Relaxed structures from a DFT study of W on Si's site at the 90° Shockley partial in Si (Fd-3m)

They can include metastable forms and reference structures, such as a clean host or a free molecule. Learned potentials proposed many of the starting structures, and made any amorphous part.

The defect in the dipole's cell (Si575W), relaxed in r2SCAN:
576
Lattice="18.8602 -18.9094 0.0129 21.0645 18.9094 -0.0214 0 0 15.3992" pbc="T T T"
Si 19.635 -16.151 0.03
Si 21.823 -15.354 0.026
Si 15.074 -12.985 0.021
Si 21.731 -13 0.017
Si 17.296 -12.197 0.021
Si 23.915 -12.178 0.012
Si 10.556 -9.843 0.016
Si 17.266 -9.83 0.015
Si 23.883 -9.841 0.005
Si 19.492 -9.048 0.012
Si 19.525 -6.686 0.01
Si 28.298 -6.024 0
Si 8.256 -5.88 0.013
Si 15.075 -5.886 0.006
Si 21.754 -5.899 0.005
Si 28.284 -3.707 -0.003
Si 34.752 -3.579 0.033
Si 8.181 -3.508 0.003
Si 15.174 -3.521 0.004
Si 21.867 -3.539 0.005
Si 30.471 -2.978 0.023
Si 3.668 -2.759 0.028
Si 24.106 -2.753 -0.003
Si 17.449 -2.749 0.003
Si 17.756 -0.4 0.012
Si 1.068 0.395 0.05
Si 20 0.4 -0.004
Si 34.008 2.733 0.035
Si 7.34 2.788 0.005
Si 20.275 2.75 0.005
Si 13.75 2.895 0.015
Si 22.529 3.539 0.006
Si 29.369 3.463 0.018
Si 15.96 3.608 0.005
Si 36.224 3.556 0.015
Si 16.018 5.944 0.007
Si 22.627 5.899 0.003
Si 29.38 5.853 0.001
Si 18.228 6.716 0.002
Si 24.874 6.67 0.007
Si 31.625 6.672 0.001
Si 24.897 9.039 0.005
Si 18.244 9.064 0.007
Si 13.843 9.828 0.015
Si 27.131 9.826 0.015
Si 20.453 9.852 0.001
Si 13.81 12.162 0.04
Si 20.412 12.209 0.004
Si 27.101 12.203 0.005
Si 15.989 12.981 0.011
Si 22.623 12.994 0.002
Si 22.523 15.353 0.005
Si 18.064 16.152 0.015
Si 3.336 -0.4 0.092
Si 36.571 -0.404 0.057
Si 7.627 0.426 0.078
Si 34.294 0.361 0.104
Si 30.464 -0.674 0.289
Si 13.354 0.613 0.263
Si 11.139 0.616 1.256
Si 11.72 -3.419 1.808
Si 10.582 2.866 1.76
Si 18.424 -12.983 1.945
Si 25.023 -12.965 1.924
Si 13.936 -12.204 1.946
Si 20.632 -12.196 1.94
Si 13.913 -9.825 1.934
Si 20.599 -9.839 1.934
Si 27.182 -9.829 1.903
Si 29.401 -9.108 1.922
Si 9.434 -9.034 1.946
Si 16.15 -9.039 1.942
Si 22.807 -9.043 1.933
Si 29.387 -6.791 1.924
Si 16.177 -6.667 1.942
Si 22.84 -6.692 1.929
Si 9.435 -6.63 1.933
Si 18.423 -5.895 1.936
Si 25.057 -5.913 1.918
Si 11.688 -5.817 1.872
Si 25.162 -3.559 1.918
Si 18.529 -3.533 1.937
Si 27.386 -2.791 1.941
Si 14.06 -2.696 1.908
Si 20.782 -2.746 1.925
Si 28.073 -0.496 1.906
Si 21.079 -0.397 1.91
Si 23.363 0.38 1.856
Si 37.685 0.412 1.94
Si 23.651 2.731 1.912
Si 30.555 2.679 1.919
Si 4.073 2.758 1.941
Si 16.976 2.759 1.934
Si 19.203 3.55 1.93
Si 25.954 3.467 1.907
Si 6.225 3.603 1.909
Si 12.716 3.729 1.92
Si 26.007 5.849 1.915
Si 19.302 5.906 1.927
Si 32.769 5.89 1.93
Si 12.737 6.036 1.927
Si 28.267 6.618 1.949
Si 14.95 6.745 1.93
Si 21.528 6.697 1.925
Si 8.341 6.759 1.861
Si 28.275 9.023 1.938
Si 14.948 9.074 1.938
Si 21.555 9.058 1.927
Si 23.782 9.843 1.926
Si 17.145 9.859 1.929
Si 17.101 12.205 1.931
Si 23.75 12.209 1.928
Si 19.295 12.997 1.928
Si 25.974 13.007 1.93
Si 19.189 15.348 1.927
Si 21.379 16.145 1.926
Si 21.06 18.503 1.94
Si 16.32 -16.135 1.957
Si 18.523 -15.341 1.955
Si 31.565 -5.984 1.984
Si 31.514 -3.647 2.006
Si 4.826 -3.535 1.956
Si 33.651 -2.776 1.955
Si 7.05 -2.706 1.961
Si 33.009 -0.482 1.973
Si 14.537 -0.37 2.009
Si 4.469 0.411 2.011
Si 16.757 0.405 1.958
Si 32.827 3.513 1.955
Si 6.785 -0.34 2.113
W 30.541 0.289 2.412
Si 11.236 -0.34 3.466
Si 26.679 0.307 3.7
Si 9.471 3.679 3.696
Si 26.091 -9.072 3.835
Si 26.095 -6.744 3.845
Si 12.794 -6.622 3.828
Si 28.312 -6.043 3.85
Si 21.863 -3.544 3.843
Si 24.094 -2.76 3.833
Si 10.657 -2.646 3.756
Si 24.405 -0.414 3.779
Si 36.593 -0.397 3.837
Si 34.306 0.386 3.788
Si 13.691 2.783 3.825
Si 20.288 2.75 3.848
Si 22.543 3.535 3.834
Si 22.639 5.9 3.841
Si 9.452 6.003 3.763
Si 18.21 6.694 3.849
Si 24.889 6.673 3.835
Si 11.645 6.769 3.849
Si 18.233 9.046 3.848
Si 24.914 9.052 3.843
Si 27.144 12.25 3.848
Si 22.506 15.343 3.849
Si 18.08 16.157 3.847
Si 19.644 -16.143 3.881
Si 21.831 -15.343 3.877
Si 15.081 -12.986 3.871
Si 21.735 -12.992 3.866
Si 17.302 -12.198 3.871
Si 23.928 -12.196 3.858
Si 10.549 -9.858 3.87
Si 23.891 -9.852 3.854
Si 17.271 -9.834 3.863
Si 19.495 -9.052 3.86
Si 12.781 -9.02 3.852
Si 19.528 -6.692 3.855
Si 15.058 -5.862 3.865
Si 21.752 -5.9 3.851
Si 8.319 -5.8 3.867
Si 28.331 -3.737 3.851
Si 34.77 -3.571 3.868
Si 15.132 -3.486 3.869
Si 8.306 -3.386 3.858
Si 3.644 -2.767 3.871
Si 17.428 -2.737 3.862
Si 3.321 -0.406 3.881
Si 17.738 -0.389 3.916
Si 1.085 0.405 3.863
Si 13.436 0.427 3.901
Si 20.013 0.399 3.862
Si 27.039 2.652 3.853
Si 34.019 2.749 3.864
Si 7.296 2.89 3.86
Si 29.386 3.321 3.933
Si 15.908 3.557 3.853
Si 36.236 3.559 3.861
Si 29.391 5.767 3.878
Si 15.996 5.91 3.853
Si 31.62 6.649 3.862
Si 11.637 9.088 3.853
Si 13.847 9.837 3.863
Si 20.443 9.841 3.851
Si 27.153 9.855 3.851
Si 13.82 12.167 3.881
Si 20.404 12.198 3.851
Si 15.998 12.988 3.855
Si 22.612 12.985 3.85
Si 30.451 -2.823 3.954
Si 7.699 0.6 4.13
Si 29.866 -0.608 4.623
Si 9.905 0.605 5.128
Si 27.673 -0.635 5.58
Si 10.448 2.848 5.629
Si 11.709 -3.429 5.742
Si 23.359 0.393 5.725
Si 8.358 6.745 5.712
Si 16.311 -16.142 5.811
Si 18.517 -15.35 5.809
Si 18.419 -12.991 5.799
Si 25.024 -12.947 5.797
Si 13.947 -12.195 5.794
Si 20.626 -12.205 5.794
Si 20.589 -9.85 5.788
Si 13.919 -9.82 5.776
Si 27.196 -9.831 5.755
Si 22.796 -9.062 5.779
Si 29.402 -9.069 5.788
Si 9.429 -9.041 5.793
Si 16.154 -9.039 5.785
Si 16.184 -6.673 5.779
Si 22.814 -6.718 5.778
Si 29.399 -6.747 5.794
Si 9.431 -6.64 5.79
Si 25.023 -5.953 5.77
Si 31.591 -5.969 5.818
Si 18.429 -5.899 5.778
Si 11.68 -5.825 5.766
Si 4.809 -3.552 5.786
Si 25.082 -3.62 5.771
Si 31.57 -3.636 5.845
Si 18.54 -3.54 5.774
Si 27.29 -2.92 5.762
Si 33.704 -2.772 5.799
Si 7.019 -2.708 5.775
Si 14.02 -2.691 5.817
Si 20.792 -2.747 5.768
Si 21.103 -0.399 5.766
Si 33.438 -0.407 5.787
Si 4.308 0.407 5.833
Si 16.602 0.41 5.84
Si 37.705 0.408 5.758
Si 23.627 2.744 5.764
Si 4.078 2.772 5.79
Si 16.964 2.753 5.779
Si 19.2 3.542 5.77
Si 25.908 3.502 5.752
Si 32.869 3.523 5.809
Si 6.236 3.627 5.803
Si 12.663 3.581 5.753
Si 12.707 5.925 5.758
Si 19.301 5.902 5.772
Si 25.99 5.872 5.763
Si 32.789 5.894 5.786
Si 28.249 6.631 5.777
Si 14.916 6.702 5.775
Si 21.53 6.687 5.767
Si 14.932 9.045 5.782
Si 21.555 9.049 5.771
Si 28.267 9.03 5.772
Si 17.138 9.83 5.771
Si 23.782 9.829 5.769
Si 17.105 12.176 5.767
Si 23.745 12.196 5.771
Si 19.295 12.992 5.775
Si 25.966 12.992 5.771
Si 19.195 15.349 5.772
Si 21.387 16.147 5.776
Si 21.102 18.513 5.773
Si 6.519 -0.374 5.89
Si 14.276 -0.332 5.945
Si 30.657 2.664 5.895
Si 31.249 0.359 6.22
Si 9.809 -0.373 7.316
Si 26.735 0.331 7.548
Si 10.404 -2.68 7.6
Si 24.433 -0.412 7.636
Si 9.466 3.671 7.588
Si 9.444 5.993 7.639
Si 19.644 -16.147 7.734
Si 21.831 -15.348 7.729
Si 15.075 -12.988 7.724
Si 21.74 -12.991 7.718
Si 17.296 -12.196 7.724
Si 23.925 -12.164 7.713
Si 10.55 -9.857 7.72
Si 17.264 -9.832 7.716
Si 23.899 -9.823 7.707
Si 12.786 -9.044 7.702
Si 19.489 -9.049 7.712
Si 26.106 -9.044 7.681
Si 12.815 -6.659 7.677
Si 19.518 -6.689 7.709
Si 26.124 -6.705 7.693
Si 8.254 -5.88 7.712
Si 15.072 -5.889 7.705
Si 21.745 -5.902 7.703
Si 28.337 -5.942 7.713
Si 28.382 -3.598 7.719
Si 34.801 -3.627 7.696
Si 8.178 -3.508 7.703
Si 15.172 -3.524 7.702
Si 21.849 -3.542 7.702
Si 3.667 -2.759 7.726
Si 17.448 -2.75 7.699
Si 24.082 -2.757 7.69
Si 17.76 -0.402 7.703
Si 36.718 -0.404 7.708
Si 20.007 0.399 7.677
Si 34.51 0.377 7.688
Si 27.028 2.688 7.662
Si 34.022 2.716 7.738
Si 7.339 2.788 7.705
Si 20.275 2.75 7.697
Si 13.753 2.893 7.713
Si 29.337 3.435 7.731
Si 22.528 3.537 7.691
Si 15.963 3.607 7.701
Si 36.23 3.558 7.724
Si 29.366 5.83 7.71
Si 16.02 5.943 7.699
Si 22.627 5.898 7.695
Si 11.649 6.734 7.678
Si 18.23 6.716 7.698
Si 24.875 6.666 7.694
Si 31.611 6.652 7.705
Si 24.895 9.036 7.698
Si 11.645 9.055 7.682
Si 18.244 9.065 7.7
Si 13.845 9.831 7.707
Si 20.455 9.85 7.698
Si 27.131 9.818 7.701
Si 13.819 12.167 7.729
Si 20.413 12.206 7.7
Si 27.1 12.198 7.698
Si 16.014 12.948 7.693
Si 22.624 12.992 7.699
Si 22.522 15.352 7.702
Si 18.097 16.14 7.703
Si 30.592 -2.85 7.822
Si 3.341 -0.399 7.796
Si 1.078 0.399 7.759
Si 7.621 0.425 7.781
Si 13.359 0.611 7.962
Si 31.145 -0.622 8.383
Si 11.142 0.614 8.953
Si 33.323 -0.604 9.441
Si 11.721 -3.418 9.507
Si 10.584 2.864 9.458
Si 18.424 -12.986 9.646
Si 25.024 -12.966 9.624
Si 13.898 -12.248 9.645
Si 20.631 -12.198 9.64
Si 13.893 -9.856 9.634
Si 20.596 -9.842 9.633
Si 27.185 -9.83 9.601
Si 16.133 -9.057 9.642
Si 29.403 -9.11 9.617
Si 9.43 -9.033 9.644
Si 22.804 -9.045 9.632
Si 29.396 -6.793 9.618
Si 16.166 -6.681 9.641
Si 22.829 -6.695 9.627
Si 9.433 -6.629 9.632
Si 18.412 -5.904 9.635
Si 25.044 -5.916 9.616
Si 11.687 -5.817 9.571
Si 25.13 -3.565 9.616
Si 18.517 -3.539 9.636
Si 33.741 -2.898 9.642
Si 27.345 -2.796 9.639
Si 14.062 -2.695 9.607
Si 20.767 -2.749 9.623
Si 21.049 -0.397 9.612
Si 27.581 -0.437 9.572
Si 23.315 0.391 9.564
Si 23.626 2.74 9.613
Si 4.073 2.757 9.644
Si 16.98 2.76 9.632
Si 32.732 3.392 9.644
Si 19.209 3.549 9.629
Si 25.919 3.488 9.609
Si 6.226 3.602 9.61
Si 12.719 3.726 9.617
Si 32.722 5.808 9.628
Si 19.303 5.907 9.626
Si 25.992 5.865 9.617
Si 12.74 6.032 9.624
Si 28.25 6.638 9.645
Si 14.954 6.739 9.624
Si 21.531 6.694 9.624
Si 8.342 6.758 9.559
Si 28.266 9.035 9.632
Si 14.954 9.066 9.628
Si 21.554 9.056 9.627
Si 23.782 9.838 9.625
Si 17.151 9.852 9.629
Si 17.109 12.195 9.632
Si 23.748 12.206 9.629
Si 19.302 12.991 9.629
Si 25.972 13.004 9.626
Si 19.197 15.341 9.63
Si 21.384 16.143 9.63
Si 16.325 -16.142 9.661
Si 18.525 -15.343 9.658
Si 31.588 -6.029 9.697
Si 31.573 -3.708 9.738
Si 4.821 -3.537 9.655
Si 7.046 -2.707 9.661
Si 14.546 -0.369 9.708
Si 4.46 0.409 9.722
Si 16.769 0.405 9.657
Si 37.696 0.406 9.661
Si 30.38 2.654 9.714
Si 21.067 18.502 9.655
Si 6.778 -0.342 9.817
Si 29.767 0.352 9.956
Si 11.24 -0.339 11.164
Si 9.471 3.675 11.394
Si 26.084 -9.082 11.532
Si 12.778 -9.022 11.549
Si 26.082 -6.756 11.538
Si 12.794 -6.623 11.527
Si 28.297 -6.062 11.535
Si 21.741 -5.906 11.549
Si 28.315 -3.757 11.536
Si 21.842 -3.55 11.543
Si 24.065 -2.762 11.534
Si 10.658 -2.644 11.455
Si 24.299 -0.407 11.521
Si 36.539 -0.415 11.532
Si 34.226 0.339 11.467
Si 26.516 0.362 11.483
Si 33.984 2.711 11.547
Si 13.694 2.784 11.525
Si 22.541 3.536 11.549
Si 22.636 5.901 11.548
Si 9.452 5.998 11.46
Si 24.885 6.674 11.547
Si 11.645 6.759 11.545
Si 11.639 9.076 11.546
Si 24.912 9.054 11.548
Si 27.141 12.256 11.547
Si 19.641 -16.149 11.584
Si 21.828 -15.347 11.579
Si 15.064 -13.006 11.565
Si 21.731 -12.997 11.566
Si 17.288 -12.211 11.567
Si 23.924 -12.202 11.557
Si 10.549 -9.86 11.564
Si 23.885 -9.86 11.552
Si 17.262 -9.846 11.561
Si 19.486 -9.06 11.557
Si 19.518 -6.699 11.554
Si 15.057 -5.863 11.565
Si 8.318 -5.798 11.565
Si 34.797 -3.608 11.599
Si 15.132 -3.486 11.57
Si 8.305 -3.384 11.557
Si 30.449 -2.893 11.649
Si 3.641 -2.77 11.575
Si 17.428 -2.737 11.566
Si 3.307 -0.41 11.595
Si 17.741 -0.388 11.625
Si 1.063 0.398 11.59
Si 13.441 0.427 11.599
Si 20.019 0.398 11.581
Si 26.988 2.694 11.571
Si 20.287 2.751 11.555
Si 7.297 2.887 11.559
Si 29.314 3.443 11.65
Si 36.208 3.536 11.55
Si 15.911 3.557 11.552
Si 29.356 5.838 11.599
Si 15.997 5.91 11.552
Si 31.609 6.646 11.556
Si 18.212 6.696 11.552
Si 18.232 9.049 11.556
Si 13.857 9.801 11.563
Si 20.443 9.841 11.554
Si 27.148 9.864 11.55
Si 13.839 12.119 11.584
Si 20.401 12.198 11.558
Si 16.009 12.959 11.569
Si 22.611 12.984 11.554
Si 22.502 15.342 11.557
Si 18.089 16.148 11.556
Si 7.701 0.597 11.829
Si 29.867 -0.646 12.102
Si 9.908 0.604 12.826
Si 27.711 -0.638 13.218
Si 10.449 2.848 13.329
Si 11.71 -3.427 13.44
Si 27.278 -2.923 13.436
Si 8.355 6.734 13.409
Si 16.29 -16.153 13.504
Si 18.501 -15.36 13.504
Si 18.41 -13 13.495
Si 25.02 -12.953 13.495
Si 13.943 -12.197 13.488
Si 20.619 -12.212 13.491
Si 20.583 -9.856 13.485
Si 13.918 -9.821 13.473
Si 27.188 -9.845 13.451
Si 22.79 -9.068 13.476
Si 29.396 -9.091 13.479
Si 9.43 -9.035 13.489
Si 16.154 -9.041 13.483
Si 29.385 -6.775 13.477
Si 16.184 -6.673 13.479
Si 22.808 -6.721 13.474
Si 9.433 -6.636 13.487
Si 25.016 -5.956 13.462
Si 31.59 -6.034 13.508
Si 18.43 -5.9 13.48
Si 11.681 -5.823 13.464
Si 31.555 -3.719 13.51
Si 4.81 -3.553 13.488
Si 25.071 -3.619 13.459
Si 18.54 -3.541 13.478
Si 33.668 -2.793 13.501
Si 7.02 -2.709 13.476
Si 14.021 -2.689 13.517
Si 20.793 -2.747 13.478
Si 21.103 -0.399 13.5
Si 33.363 -0.434 13.513
Si 4.311 0.404 13.534
Si 16.601 0.412 13.545
Si 23.359 0.393 13.497
Si 37.604 0.388 13.489
Si 23.627 2.746 13.484
Si 30.628 2.708 13.541
Si 4.076 2.768 13.49
Si 16.964 2.755 13.482
Si 19.2 3.542 13.476
Si 25.906 3.506 13.496
Si 32.858 3.523 13.494
Si 6.235 3.622 13.503
Si 12.663 3.581 13.452
Si 12.707 5.925 13.458
Si 19.3 5.902 13.476
Si 25.988 5.88 13.483
Si 32.786 5.896 13.478
Si 14.918 6.695 13.479
Si 21.529 6.688 13.474
Si 28.234 6.678 13.497
Si 14.935 9.035 13.492
Si 21.554 9.05 13.476
Si 28.259 9.06 13.481
Si 17.136 9.833 13.484
Si 23.781 9.831 13.475
Si 17.099 12.181 13.494
Si 23.745 12.197 13.474
Si 19.289 12.996 13.483
Si 25.967 12.992 13.474
Si 19.187 15.355 13.49
Si 21.38 16.148 13.486
Si 21.04 18.506 13.493
Si 6.522 -0.375 13.59
Si 14.276 -0.33 13.646
Si 31.156 0.386 13.701
Si 9.812 -0.373 15.014
Si 10.406 -2.68 15.299
Si 26.938 0.268 15.33
Si 9.466 3.671 15.288
Si 9.442 5.993 15.339
Si 26.088 -9.075 15.377
Si 12.793 -9.035 15.399
Si 12.818 -6.653 15.375
Si 26.089 -6.746 15.387
Si 24.547 -0.421 15.362
Si 27.085 2.653 15.374
Si 11.647 6.735 15.378
Si 11.64 9.056 15.383
